First-principles data

| crystal | symmetry | case | functional | remark | electron effective mass [m0] |
|---|---|---|---|---|---|
| ScO$_{2}$ | C2/m | -2.4% biaxial strain parallel to (001) | TASK | - | 1.42 |
| AuIF$_{6}$ | Immm | - | DFT-PBEsol | doubtful | 0.55 |
| NbTaY$_{2}$O$_{8}$ | P2 | - | optB88-vdW | - | 3.55 |
| C$_{6}$H$_{4}$S$_{4}$ | P2$_{1}$/c | at p = 4.5 GPa | HSE06+D3(BJ) | - | 0.97 |
| Sn$_{4}$K$_{2}$SeS$_{7}$ | P1 | +3% biaxial strain parallel to (010) | DFT-PBEsol | - | 0.76 |
| C34H20F4O2 | P-1 | at 6 GPa | rev-vdW-DF2 | doubtful | 1.99 |
| ordered InP$_{0.5}$As$_{0.5}$ | Pm | - | DFT (r2SCAN) | - | 0.04 |
| PdGeS$_{2}$Se | C2/m | (010) biaxial strain, ε$_{∥}$ = +1.5%, ε$_{⊥}$ = 0 | revTPSS | - | 0.43 |
| C$_{13}$H$_{10}$N$_{4}$O$_{5}$ | C2 | at p = 0.5 GPa | rVV10 | doubtful: the k-points may have missed a band edge, or a crossing of bands | 3.82 |
| AsS3F | Pc | on the lattice of PS3F | HSE06+D3 | - | 1.02 |
| MgB$_{2}$O$_{4}$ | I4/m | - | DFT-PBEsol | - | 0.60 |
| C$_{4}$H$_{4}$N$_{8}$ | P2$_{1}$/c | - | TASK | - | 1.80 |
| GaNa$_{4}$Cl$_{5}$ | C2/m | (001) biaxial strain, ε$_{∥}$ = +2%, ε$_{⊥}$ = 0 | DFT-PBEsol | - | 0.87 |
| Ga$_{4}$In$_{3}$P$_{6}$As | R3m | - | DFT-PBEsol | - | 0.07 |
| C$_{12}$H$_{24}$N$_{2}$S$_{2}$ | P$\bar{1}$ | at p = 4.5 GPa | rVV10 | - | 2.60 |
| Al$_{3}$InAsSb$_{3}$ | R3m | - | DFT (LDA) | - | 0.06 |